formula; space group; case; theory; remark; result
bare Cu(111); -; "reaction [C4H6O2]H* + RuO4 → [C4H6O2]ORuO2(OH)* at a full inhibitor layer of butanoic acid (bound by nPrCOOH → C4H7O2* + ½ H2; 6.1 per nm²), 1.48 nm² cell"; r2SCAN+rVV10; "not checked against measurements; an unconfirmed saddle; the adsorbed precursor is ionized, so this holds only at about one per cell"; energy barrier with respect to the adsorbed state 1.37 eV
Si0.5Ge0.5(001)-(2×1), clean surface; -; reaction BH3(g) → BH2* + H* (dissociative adsorption) at the two atoms of one dimer (bare Si and bare Si), 2.46 nm² slab cell; rev-vdW-DF2//r2SCAN+rVV10; "not checked against measurements; one random arrangement of the alloy"; "precursor-state adsorption energy before reaction (negative = bound) -1.89 eV; reaction energy from separated reactants to product -1.83 eV"
amorphous Al2O3; -; reaction Al-O + H2O → Al-OH + H-O of one molecule with one Al-O bond, at one 1.78 Å bond picked as typical, with the attacked Al bonded to 5 O, and the leaving O to 3 Al at angles of 129° and 136° to the bond, in the product; r2SCAN+rVV10; "a learned potential made the glass; other bonds change too; the attacked bond doesn't fully break"; "q_Bader(attacked Al) 2.51 e; net Bader charge on the departing O -1.57 e; net Bader charge on the reacting molecule's O -1.51 e; partial charge (Bader) on the transferred H 0.66 e"
CH2C adsorbed on Si-terminated CoSi2(111); -; -; r2SCAN+rVV10//rev-vdW-DF2; the same calculation in rev-vdW-DF2 missed its lab check; E_form using CH4 gas and H2 gas as references 3.03 eV
gas-phase dissociation GaMe(nPr) → GaMe + nPr; -; -; B2GP-PLYP-D3(BJ)//ωB97X-D3(BJ); not checked against measurements; bond strength (BDE, 0 K) 1.23 eV
cubic MgO; Fm-3m, #225; Se_{O}; DD-RSH-CAM; -; "d_NN(Se–O) at q = +4 1.74 Å; magnitude of the Se displacement from its lattice site for defect charge +4 1.55 Å; d_NN(Se–Mg) at q = +1 2.37 Å; magnitude of the Se displacement from its lattice site for defect charge +1 0.00 Å; d_NN(Se–Mg) at q = 0 2.33 Å; magnitude of the Se displacement from its lattice site for defect charge 0 0.00 Å"
wurtzite-structure Al0.75Sc0.25N with 8.33% of its cation sites occupied by La; -; (0001) film, equibiaxial strain +3%, one SQS realization, cell contents Al32Sc12La4N48; DFT-PBEsol; the same calculation in r2SCAN+rVV10 missed its lab check; k_t^2 31.3 %
reaction Ge(NH2)2(g) + e⁻ → Ge(NH2)⁻(g) + NH2(g); -; -; CCSD(T)//ωB97X-D3(BJ); not checked against measurements; minimum energy thermochemically required for the reaction at 0 K 3.38 eV
bare monoclinic HfO2(-111); -; "surface Hf atom (bonded to 6 O and H, and to C of the adsorbate; 0.8 Å below the adsorbate-free surface's top heavy atom) beside intact adsorbed GaEt3, coverage 0.76 per nm²"; PBEsol ΔSCF on r2SCAN+rVV10 geometries; "its lab check passed, but had no case like this; its calibration, in a metal, may not carry over; less sure for a transition metal in a compound"; Hf 4f7/2 XPS binding energy referred to the vacuum level of the surface before adsorption and calibrated to a single measured peak 21.26 eV
a Ge dangling bond (backed by three Ge) with added H near the interface of HfO2 on Ge(001); -; 0.6 Å into the Ge from interface 2, the lower (001) face of Ge against HfO2; hybrid DFT (HSE06); "one site in one model; a lower structure may be missing; not checked against measurements"; "energy gained on binding H from an interstitial site 5.3 Å deep in the Ge (positive if bound), with E_F at the Ge valence-band maximum 1.86 eV; E_bind w.r.t. interstitial H lying 5.3 Å into the Ge (mid-gap Fermi energy in Ge, positive for exothermic binding) 1.86 eV; energy gained on trapping H from an interstitial site 5.3 Å deep in the Ge with E_F at the bottom of the Ge conduction band 1.38 eV"
gas-phase reaction C6H5NH2 + Si(OCH3)(OSiH3)3 → CH3OH + Si(OSiH3)3(NHC6H5); -; "second reactant: a molecular model of a methoxy group; surface modeled: silica"; r2SCAN-D4//ωB97X-D3(BJ); not checked against measurements; 298 K activation enthalpy for the singlet channel measured from the separated-reactant asymptote 125.8 kJ mol⁻¹
the third intermediate in the aqueous cleavage of the Ge-O bond of GeF3-OSiH3 (a cluster model of SiGe's oxide) by H2O2 (keeping its O-O bond); -; "3 further explicit waters, etchant at 1 mol/L, associative path; at this point: adduct"; ωB97M-V/SMD//B3LYP-D4; -; "bond order (Wiberg) of the Ge–O linkage to the departing fragment 0.38; IAO charge on the central Ge atom 1.82 e; leaving O atom charge (IAO) -0.82 e"